Within DFT (PBEsol), Ga3AlN4 (P3m1) is found to have a lowest optical-branch frequency at the BZ center (negative for an imaginary mode) of 106.5 1/cm. TaMoRe2 (P2/m) was studied in PET-MAD-S 1.6 (machine-learned potential), where its lowest optical-branch frequency at the BZ center (negative for an imaginary mode) equals 75.28 1/cm. TiSi (Cmmm) was studied in r2SCAN meta-GGA, where its lowest optical-branch frequency at the BZ center (negative for an imaginary mode) equals 148.0 1/cm. Within PET-OMat-S (machine-learned potential), Ta3SbSe16I2 (F222) is found to have a lowest optical-branch frequency at the BZ center (negative for an imaginary mode) of 27.02 1/cm.